When half-Heusler TiIrSb (space group F-43m) is calculated with PET-OMAD-S (machine-learned potential), the Hill shear modulus is 45.04 GPa, the Young's modulus E in the Hill approximation is 124.6 GPa, the elastic stiffness c11 is 228.4 GPa, the elastic stiffness c12 is 152.6 GPa, the elastic stiffness c44 is 50.54 GPa and the Poisson's ratio νH in the Hill approximation is 0.383.
We ran PET-OMAD-S (machine-learned potential) on Ag2AuIn (space group P4/mmm) and found that its Hill shear modulus is 22.94 GPa, its Young's modulus E in the Hill approximation is 63.94 GPa, its elastic stiffness c11 is 124.2 GPa, its elastic stiffness c12 is 98.56 GPa, its elastic stiffness c13 is 84.32 GPa and its elastic stiffness c33 is 122.3 GPa.
We ran SevenNet-0 (machine-learned potential) on Ba4CuAg7 (space group Fmm2) and found that its Hill shear modulus is 14.79 GPa, its Young's modulus E in the Hill approximation is 38.71 GPa, its max. Γ phonon freq. (computed cell) is 129.3 cm⁻¹, its mixing enthalpy with respect to P6/mmm BaAg2 and P6/mmm BaCu2 is 8.477 meV/atom, its Poisson's ratio νH in the Hill approximation is 0.308 and its isotropic aggregate VP is 2.933 km s⁻¹.
We ran PET-OMAD-S (machine-learned potential) on W4GaC2As (space group P-6m2) (remark: doubtful: the cell is unstable against strain in DFT) and found that its Hill shear modulus is 77.11 GPa, its Young's modulus E in the Hill approximation is 206.6 GPa, its elastic stiffness c11 is 302.3 GPa, its elastic stiffness c12 is 138.2 GPa, its elastic stiffness c13 is 189.8 GPa and its elastic stiffness c33 is 295.9 GPa.